Computed values

reaction Ti(NH)F4* + H* → Ti(NH)F3* + HF* on the N/Ti-terminated TiN(100) surface by harmonic transition-state theory on RPBE//rev-vdW-DF2 (remark: a reactant or product has no intact minimum) → 200 °C forward rate constant per site at unit coverages, log10(k/s⁻¹) -0.7, 300 °C forward rate constant per site at unit coverages, log10(k/s⁻¹) 1.7, 400 °C forward rate constant per site at unit coverages, log10(k/s⁻¹) 3.4
SiH2F2* dissociation to SiHF2* + H* at the (211) surface of iridium by harmonic transition-state theory on optB88-vdW//rev-vdW-DF2 (remark: the same calculation in rev-vdW-DF2 missed its lab check on barriers; it probably has a faster way to split; the saddle is mainly another motion than the bond's breaking) → log10 of the forward rate constant in s⁻¹ at 200 °C 11.6, log10 of the forward rate constant in s⁻¹ at 300 °C 11.7, log10 of the forward rate constant in s⁻¹ at 400 °C 11.8, base-10 logarithm of the per-site reverse rate constant in s⁻¹ at 300 °C and unit coverages -3.0, base-10 logarithm of the reactive sticking coefficient at 300 °C -0.5
the reaction NH3* → NH2* + H* on Ru(10-15) precovered with 5.9 C2H5 per nm², 1.35 nm² cell by harmonic transition-state theory on r²SCAN+rVV10//rev-vdW-DF2 (remark: the same calculation in rev-vdW-DF2 missed its lab check on clean surfaces' barriers; the layer has a lower arrangement that the search missed; the layer rearranges into a higher form than its reference, and a lower one may exist; the search may have missed a lower arrangement of the layer) → log10 of the forward rate constant in s⁻¹ at 200 °C 5.2, log10 of the forward rate constant in s⁻¹ at 300 °C 6.5, log10 of the forward rate constant in s⁻¹ at 400 °C 7.5
reaction Rh(hfac)* + O* → Rh(CF3C(O)CC(CF3)O)* + OH* on Rh(111), hfac: hexafluoroacetylacetonate by harmonic transition-state theory on optB88-vdW//rev-vdW-DF2 (remark: the same calculation in rev-vdW-DF2 missed its lab check on barriers) → 200 °C forward rate constant per site at unit coverages, log10(k/s⁻¹) -5.5, 300 °C forward rate constant per site at unit coverages, log10(k/s⁻¹) -2.2, 400 °C forward rate constant per site at unit coverages, log10(k/s⁻¹) 0.0, base-10 logarithm of the per-site reverse rate constant in s⁻¹ at 300 °C and unit coverages 0.2